DFT results

compound	functional	work of separation [J/m^2]	minimum distance across the interface d_min [angstrom]	interface dipole (ID) [eV]
Ga2AsP(100) [P-4m2] [zincblende (110)]/AgCuS(010) [Cmcm] stack	r2SCAN+rVV10	1.06	2.21	-0.502